Calculated properties

With Meep, on r²SCAN+U with the gap of HSE06, we obtain for tetragonal RhVO$_4$ (rhodium vanadate) (I4$_1$md) (gap: HSE06, wavelength: 450, period: 123, width: 37, height: 185) an ER of the wire-grid polarizer (WGP) at 450 nm of 31.8 dB and a transmittance of the wire-grid polariser at a wavelength of 450 nm of 65 %.